At the DFT (r2SCAN) level, NbCrCo (space group Amm2) shows a magnetization of 0.53 T and a spin polarisation P(E$_F$) of -9 %.
According to DFT (r2SCAN), Mg4Pt5Al (space group P4/mmm) (remark: metallic, and in good metals electrons carry most of the heat) has a B/G of 2.28, a speed of longitudinal sound waves of 4.40 km/s, a shear sound velocity of 2.31 km/s, a mean sound velocity v$_m$ of 2.59 km/s, a T$_D$ of 310 K and a κ$_{min}$ of 0.82 W/(m·K).
At the DFT (r2SCAN) level, Ba$_2$AgZn$_3$ (space group Fmmm) shows a bandwidth of hyperbolic dispersion of 0.00 eV and a mean imaginary dielectric constant ε₂ due to interband transitions at wavelengths of 800 to 2500 nm of 35.
At the r2SCAN+rVV10 level, RbCuAu$_2$S$_2$ (space group C2/m) shows a theoretical E$_g$ (direct) of 1.83 eV and a theoretical band-gap energy (incl. SOC) of 1.24 eV.